At the SCAN level, TaPbO₃ (space group Pm-3m, No. 221) (under an applied pressure of 20 GPa) shows a volume of 12 Å^3/atom.